We ran DFT (PBEsol) on BeCu (Pm-3m, No. 221) (under uniaxial tension along [111], all other stress components relaxed) (remark: not checked against measurements; in r2SCAN an instability sets in before the peak) and found that its engineering tensile strain at peak stress is 25 %.

When Ag diffusion along the coincidence interface of Rh(111) with Al-terminated α-Al2O3(0001) (matched at 3:1 surface cells, rotated by 30°, Al2O3 strained by -2.2% and -2.2%) is calculated with DFT (PBEsol) (remark: the same calculation in r2SCAN missed its lab check; an idealized interface; the cell's two interfaces act on each other across the thin layer), the total activation energy for diffusion along [-101] is 2.25 eV, the total activation energy for diffusion along [1-21] is 2.25 eV, the change in diffusion activation energy from bulk to boundary (direction of lowest activation energy) is -1.57 eV and the lowest grain-boundary diffusion activation energy relative to bulk, including the segregation energy is -1.94 eV.

We ran r2SCAN+rVV10 on the etch step CF3I(g) → CF3 (on 1 O) + I (on 3 In) (CF3I breaking its C-I bond) on bare bixbyite In2O3(111) (1.78 nm² cell) (remark: charges from the smooth valence density) and found that its transition-state Bader charge q of the reacting indium atom is 1.86 e, its transition-state Bader charge q of the reacting oxygen atom is -1.13 e, its transition-state Bader charge q of the reacting carbon atom is 2.19 e and its transition-state Bader charge q of the reacting iodine atom is -0.33 e.

We ran r2SCAN+rVV10//rev-vdW-DF2 on the reaction Ir(CH2CHCHCH2)(Cp)* → Ir(CH2CHCHCH2)* + (Cp)* on Ir(111) precovered with 1.9 (Cp) per nm² (cell cross-section 1.61 nm^2) (remark: the same calculation in rev-vdW-DF2 missed its lab check on clean surfaces' barriers; the layer has a lower arrangement that the search missed; any barrier to entering the layer is left out; DFT didn't follow the whole path) and found that its transition-state level on the energy profile, with the gas-phase reactant as zero is -0.03 eV.

When silicon-site silver in beta-N4Si3 (charge -1, spin 1, about Cs symmetry, nucleus: Si with 4 N at 1.69 to 1.74 Å, 3.19 Å from the atom with the most spin, mean of 2 alike) is calculated with hybrid DFT (HSE06) (remark: the isotropic part lacks core polarization), the ²⁹Si isotropic hyperfine coupling constant is 6.50 MHz and the ²⁹Si dipolar hyperfine coupling T (A∥ = a_iso + 2T) is -0.82 MHz.

When selenium-site nitrogen adjacent to selenium-site nitrogen in 2H-Se2W (P6_3/mmc, No. 194) (2H phase, experimental lattice parameters, 0 charge state, Cs symmetry) is calculated with hybrid DFT (HSE06), the average N–W distance over 3 neighbors for the second of the defect's two N atoms is 2.000 angstrom and the average N–W bond length over 3 bonds to one of the two N atoms in the defect is 2.001 angstrom.

When the aqueous cleavage of the Sn-O bond of Sn(CH3)(OH)2-OSn(OH)2CH3 (a cluster model of a tin-oxo resist) by H2PO4⁻ (3 further explicit waters, etchant at 1 mol/L, a path on which the metal first binds the new group) is calculated with PBE0-D3(BJ)/SMD//B3LYP-D4 (remark: this method missed its lab check; rough, as its top isn't a saddle; the metal has fewer neighbors than in many solids, so may react far more easily than its film; the metal may hold too few waters; ωB97M-V's barriers on metals are below measured ones; forms with a further bridge, which can be much lower, were left out), the largest free energy barrier at 25 °C measured from the reactants or any preceding minimum is 26.1 kJ/mol and the log10 of the Eyring rate constant per bond (s⁻¹) at 25 °C and 1 M etchant is 8.2.

We ran LAK on r2SCAN geometries on an O atom (bonded to 2 In, 1 Ga and 1 Zn; 3.88 Å from the defect) at an O vacancy with one H 2.2 Å away (charge -1; as H on metal; the missing O was bonded to 2 Ga and 1 Zn; the metals nearest to the vacant site are Ga at 1.6 Å, Zn at 1.7 Å, Ga at 2.7 Å, Zn at 3.1 Å and Zn at 3.2 Å) in amorphous mixed oxide of indium, gallium and zinc in the atomic proportions 1:1:2 (remark: such values missed their lab check; a learned potential made the glass; metals trap two of the electrons, and in HSE06 such forms are almost never as stable as charge +1; includes a lasting rearrangement of the glass) and found that its ¹⁷O quadrupole coupling C_Q (eQV_zz/h) is 2.90 MHz.

When a surface Ni atom (bonded to 6 Al and 4 Ni, and to Mg of the adsorbate; 0.1 Å below the adsorbate-free surface's top heavy atom; one of 2 alike) beside adsorbed MgCp2 (with a ligand detached from its metal) on pristine NiAl(110) (θ = 1.08 nm⁻²) is calculated with r2SCAN ΔSCF on r2SCAN+rVV10 geometries (remark: its lab check passed, but had no case like this; partly dissociated, with a bond stretched by over 18%), the binding energy of the Ni 2p3/2 photoemission line (zero at the Fermi level, calibrated using one measured line) is 852.69 eV, the Ni 2p3/2 core-level shift with respect to the substrate line is -0.18 eV, the initial-state component of the Ni 2p3/2 binding energy shift with respect to the substrate line is -0.16 eV and the final-state (screening) contribution to the Ni 2p3/2 binding energy shift from the substrate line is -0.02 eV.

We ran DD-r2SCAN on a native oxygen interstitial in monoclinic O2Zr (P2_1/c, No. 14) (total magnetic moment 0 μB for q = +2 and 1 μB for q = +1) (remark: one charge is never the lowest (negative U)) and found that its double donor level (2+/+) above E_v is 1.25 eV and its double donor level (2+/+) below E_c is 4.76 eV.

We ran hybrid DFT (HSE06) on gold on a lattice site adjacent to antimony on a lattice site in diamond cubic Si (charge -1, spin 1/2, about Cs symmetry, nucleus: Si with 4 Si at 2.32 to 2.36 Å, 3.84 Å from the atom with the most spin, mean of 2 alike) (remark: the isotropic part lacks core polarization) and found that its ²⁹Si isotropic hyperfine coupling constant is -18.3 MHz and its ²⁹Si dipolar hyperfine coupling T (A∥ = a_iso + 2T) is -2.47 MHz.

When the gas-phase ligand exchange Ta(CH3)3Cl2 + GeH4 → TaH(CH3)3Cl + GeH3Cl is calculated with transition-state theory with Eckart tunneling on r2SCAN-D4//ωB97X-D3(BJ) (remark: not checked against measurements), the log10(k_∞/cm³ molecule⁻¹ s⁻¹) at 100 °C is -32.4, the log10(k_∞/cm³ molecule⁻¹ s⁻¹) at 200 °C is -28.3, the log10(k_∞/cm³ molecule⁻¹ s⁻¹) at 300 °C is -25.7 and the log10(k_∞/cm³ molecule⁻¹ s⁻¹) at 400 °C is -23.8.

We ran DFT (PBEsol) on antipolar orthorhombic (Pbca) ZrO2 with Ga on 6.25% of the cation sites and compensating vacancies on 1.56% of the O sites (clamped to the polar phase's (001) plane at -3% biaxial strain, in its own lowest orientation, one quasi-random Zr30Ga2O63 cell) (remark: not checked against measurements) and found that its total energy relative to the ferroelectric orthorhombic (Pca2_1) film is -61.6 meV per formula unit.

When a (210)-oriented surface of Mo (Im-3m, No. 229) (15.5 Å slab cut with a step profile, in-plane cell lengths 3.15 and 14.09 Å, Mo lying 1.19 Å inward of the outermost atom) is calculated with DFT (r2SCAN) (remark: r2SCAN probably overstates the clean faces' magnetism), the q_Bader is 0.02 e and the shortest Mo-Mo interatomic distance is 2.547 angstrom.

When an O atom (bonded to 1 In and 2 Ga; 2.84 Å from the defect) at interstitial H (charge +1; as a hydroxyl; nearest metals In at 2.7 Å, In at 2.8 Å, In at 3.0 Å, Ga at 3.2 Å and Ga at 3.3 Å) in amorphous InGaZnO4 of low density (5.53 g/cm³) is calculated with HSE06 on r2SCAN geometries (remark: such values missed their lab check; a learned potential made the glass; includes a lasting rearrangement of the glass), the ¹⁷O quadrupole coupling C_Q (eQV_zz/h) is 5.43 MHz.

When the bcc W Σ3 (111)[1-10] symmetric tilt GB with Sn at the boundary (replacing W, 1.44 solute atoms per nm²) is calculated with LAK + Landauer transport (remark: the same calculation in r2SCAN missed its lab check on pure metals' clean boundaries; the functionals differ widely on the added resistance; may not be converged), the Δγ_GB (specific resistance change from the clean GB) is 0.1 fΩ m², the AR is 1.77 fΩ m², the average reflection probability R is 56.6 % and the specific Landauer conductance (per unit area) is 0.3197 ×10¹⁵ S/m².